Calculated properties

DD-PBE0 on HSE06 geometries predicts that C on O's site next to La on Al's site in alpha-Al2O3 (space group R-3c) (charge -1, spin 1/2, about C1 symmetry, nucleus: O with 4 Al at 1.84 to 2.04 Å, 2.68 Å from the atom with the most spin) has a ¹⁷O A_iso of -23.1 MHz, an anisotropic ¹⁷O hyperfine coupling constant b (A∥ = a + 2b) of -5.75 MHz, an e²qQ/h for ¹⁷O of 2.84 MHz and a Voronoi spin population of the atom of 0.037 electrons.

r2SCAN on HSE06 geometries predicts that a defect pair of the O self-interstitial and the O self-interstitial in hexagonal La2O3 (space group No. 164) (charge -1, spin 1/2, about C1 symmetry, nucleus: O with 4 La at 2.34 to 2.42 Å and 1 O at 2.49 Å, 2.49 Å from the atom with the most spin) (remark: this charge is never the stable one; in a test radical the isotropic part was over 25% off the all-electron value) has a ¹⁷O A_iso of -23.5 MHz and an anisotropic ¹⁷O hyperfine coupling constant b (A∥ = a + 2b) of -18.3 MHz.

DD-PBE0 on HSE06 geometries predicts that Zr on Ga's site next to interstitial O in β-Ga2O3 (space group C2/m) (charge 0, spin 1/2, on the Ga site with 6 O at a mean 2.00 Å, about C1 symmetry, nucleus: O with 1 Ga at 2.00 Å, 2 O at 2.05 to 2.19 Å and 1 Zr at 2.08 Å, part of the defect and with the most spin) (remark: this charge is never the stable one) has a ¹⁷O A_iso of -36.9 MHz, an anisotropic ¹⁷O hyperfine coupling constant b (A∥ = a + 2b) of -109 MHz, an e²qQ/h for ¹⁷O of -8.93 MHz and a Voronoi spin population of the atom of 0.641 electrons.

DD-PBE0 on HSE06 geometries predicts that Si on Hf's site next to a vacancy of O in HfZrO4 (space group Pc) (polar orthorhombic phase, Hf and Zr in alternate (001) planes, charge +1, spin 1/2, on the O site with 2 Hf and 2 Zr at a mean 2.19 Å, about C1 symmetry, nucleus: O with 2 Zr at 2.05 to 2.10 Å and 1 Hf at 2.14 Å, 5.09 Å from the atom with the most spin) (remark: this charge is never the stable one) has a ¹⁷O A_iso of -8.63 MHz, an anisotropic ¹⁷O hyperfine coupling constant b (A∥ = a + 2b) of -2.02 MHz, an e²qQ/h for ¹⁷O of 1.75 MHz and a Voronoi spin population of the atom of 0.013 electrons.

DD-PBE0 on HSE06 geometries predicts that a defect pair of a Sr atom occupying a Hf lattice site and a Sr atom occupying a Hf lattice site in HfO2 (space group No. 29) (charge 0, spin 1, about C1 symmetry, nucleus: O with 1 O at 2.07 Å, 2 Hf at 2.10 to 2.11 Å and 1 Sr at 2.32 Å, with the most spin) (remark: the electron may be partly the host's own) has a ¹⁷O A_iso of -27.5 MHz, an anisotropic ¹⁷O hyperfine coupling constant b (A∥ = a + 2b) of -48.6 MHz, an e²qQ/h for ¹⁷O of -9.91 MHz and a Voronoi spin population of the atom of 0.604 electrons.

PBEsol on HSE06 geometries predicts that a defect pair of a Zr atom occupying a Si lattice site and interstitial Cu in α-quartz SiO2 (charge 0, spin 1/2, about C1 symmetry, nucleus: O with 1 Si at 1.59 Å and 1 Zr at 2.00 Å, 2.44 Å from the atom with the most spin) (remark: this charge is never the stable one) has a ¹⁷O A_iso of -42.3 MHz, an anisotropic ¹⁷O hyperfine coupling constant b (A∥ = a + 2b) of -15.9 MHz, an e²qQ/h for ¹⁷O of -2.20 MHz and a Voronoi spin population of the atom of 0.113 electrons.

r2SCAN on HSE06 geometries predicts that a defect pair of a N atom occupying an O lattice site and an O vacancy in bixbyite Y2O3 (charge +2, spin 1/2, about C1 symmetry, nucleus: O with 4 Y at 2.24 to 2.34 Å, 3.23 Å from the atom with the most spin) (remark: in a test radical the isotropic part was over 25% off the all-electron value) has a ¹⁷O A_iso of -1.92 MHz and an anisotropic ¹⁷O hyperfine coupling constant b (A∥ = a + 2b) of -1.81 MHz.

DD-PBE0 on HSE06 geometries gives Ga on Mg's site next to interstitial H in MgO (space group Fm-3m) (charge -1, spin 1/2, about C3v symmetry, nucleus: O with 6 Mg at 2.03 to 2.19 Å and 1 H at 2.09 Å, 3.7 Å from the atom with the most spin) (remark: this charge is never the stable one) a ¹⁷O A_iso of -22.8 MHz, an anisotropic ¹⁷O hyperfine coupling constant b (A∥ = a + 2b) of -3.68 MHz, an e²qQ/h for ¹⁷O of 1.07 MHz and a Voronoi spin population of the atom of 0.021 electrons.

r2SCAN on HSE06 geometries predicts that a defect pair of a F atom occupying an O lattice site and a Zr vacancy in zircon (ZrSiO4) (charge 0, spin 1/2, about C1 symmetry, nucleus: O with 1 Si at 1.69 Å and 1 Zr at 2.41 Å, with the most spin) (remark: this charge is never the stable one; in a test radical the isotropic part was over 25% off the all-electron value) has a ¹⁷O A_iso of -89.0 MHz and an anisotropic ¹⁷O hyperfine coupling constant b (A∥ = a + 2b) of -123 MHz.

PBEsol on HSE06 geometries gives a defect pair of an Al atom occupying a Zr lattice site and a Hf atom occupying a Zr lattice site in monoclinic ZrO2 (space group No. 14) (charge 0, spin 1/2, about C1 symmetry, nucleus: O with 1 Al at 1.85 Å and 2 Zr at 2.04 to 2.16 Å, 2.68 Å from the atom with the most spin) (remark: a lower, rearranged state exists) a ¹⁷O A_iso of -5.85 MHz, an anisotropic ¹⁷O hyperfine coupling constant b (A∥ = a + 2b) of -11.8 MHz, an e²qQ/h for ¹⁷O of -0.82 MHz and a Voronoi spin population of the atom of 0.075 electrons.

HSE06 hybrid DFT predicts that a defect pair of an Al atom occupying a Si lattice site and a P atom occupying a Si lattice site in zircon-type HfSiO4 (charge -1, spin 1/2, about C1 symmetry, nucleus: O with 1 P at 1.60 Å and 2 Hf at 2.24 to 2.27 Å, 1.6 Å from the atom with the most spin) (remark: this charge is never the stable one) has a ¹⁷O A_iso of -15.4 MHz, an anisotropic ¹⁷O hyperfine coupling constant b (A∥ = a + 2b) of -3.88 MHz, an e²qQ/h for ¹⁷O of -5.97 MHz, an asymmetry of the EFG tensor of 0.40, a Voronoi spin population of the atom of 0.023 electrons and a l = 0 projected spin population in the atom's PAW sphere of 0.002 electrons.

HSE06 hybrid DFT gives N on O's site next to Y on Ge's site in alpha-quartz GeO2 (space group P3121) (charge 0, spin 1, about C1 symmetry, nucleus: O with 1 Ge at 1.70 Å and 1 Y at 2.08 Å, 2.91 Å from the atom with the most spin) a ¹⁷O A_iso of -4.15 MHz, an anisotropic ¹⁷O hyperfine coupling constant b (A∥ = a + 2b) of -1.98 MHz, an e²qQ/h for ¹⁷O of -6.04 MHz, an asymmetry of the EFG tensor of 0.12, a Voronoi spin population of the atom of 0.021 electrons and a l = 0 projected spin population in the atom's PAW sphere of 0.001 electrons.

PBEsol on HSE06 geometries predicts that an Os atom occupying a Ti lattice site in tetragonal SrTiO3 (space group No. 140) (charge +1, spin 3/2, about C1 symmetry, nucleus: O with 1 Os at 1.95 Å, 1 Ti at 1.98 Å and 2 Sr at 2.70 Å, 1.95 Å from the atom with the most spin, mean of 2 alike) (remark: some of the distortion may be the host's own) has a ¹⁷O A_iso of 0.12 MHz, an anisotropic ¹⁷O hyperfine coupling constant b (A∥ = a + 2b) of 2.99 MHz, an e²qQ/h for ¹⁷O of -3.30 MHz and a Voronoi spin population of the atom of 0.133 electrons.

HSE06 hybrid DFT predicts that a Ni atom occupying a Ti lattice site in rutile TiO2 (space group No. 136) (charge +1, spin 1/2, about C1 symmetry, nucleus: O with 3 Ti at 1.89 to 2.05 Å, 2.78 Å from the atom with the most spin, mean of 2 alike) (remark: this charge is never the stable one; the ground state is unsure) has a ¹⁷O A_iso of -4.49 MHz, an anisotropic ¹⁷O hyperfine coupling constant b (A∥ = a + 2b) of -3.93 MHz, an e²qQ/h for ¹⁷O of 1.72 MHz, an asymmetry of the EFG tensor of 0.85, a Voronoi spin population of the atom of 0.021 electrons and a l = 0 projected spin population in the atom's PAW sphere of 0.001 electrons.

PBEsol on HSE06 geometries gives a defect pair of a Li atom occupying a Zn lattice site and a Na atom occupying a Zn lattice site in wurtzite ZnO (space group No. 186) (charge -1, spin 1/2, about C1 symmetry, nucleus: O with 1 Li at 1.93 Å and 3 Zn at 1.93 to 1.95 Å, 2.92 Å from the atom with the most spin) a ¹⁷O A_iso of -5.06 MHz, an anisotropic ¹⁷O hyperfine coupling constant b (A∥ = a + 2b) of -10.8 MHz, an e²qQ/h for ¹⁷O of 2.26 MHz and a Voronoi spin population of the atom of 0.067 electrons.

r2SCAN on HSE06 geometries predicts that a defect pair of a Sn atom occupying a Ga lattice site and a Zn-on-Ga antisite defect in InGaZnO4 (space group No. 10) (Ga and Zn ordered in rows, charge +1, spin 1/2, about C1 symmetry, nucleus: O with 1 Zn at 1.97 Å and 3 In at 2.17 to 2.19 Å, 2.87 Å from the atom with the most spin) (remark: in a test radical the isotropic part was over 25% off the all-electron value) has a ¹⁷O A_iso of -10.1 MHz and an anisotropic ¹⁷O hyperfine coupling constant b (A∥ = a + 2b) of -11.5 MHz.

DD-PBE0 on HSE06 geometries predicts that a defect pair of a C atom occupying a N lattice site and an O atom occupying a N lattice site in hexagonal BN (at the measured lattice, charge +1, spin 1/2, about Cs symmetry, nucleus: O with 3 B at 1.47 to 1.50 Å, part of the defect, 2.54 Å from the atom with the most spin) has a ¹⁷O A_iso of 0.34 MHz, an anisotropic ¹⁷O hyperfine coupling constant b (A∥ = a + 2b) of -1.06 MHz, an e²qQ/h for ¹⁷O of 5.10 MHz and a Voronoi spin population of the atom of 0.006 electrons.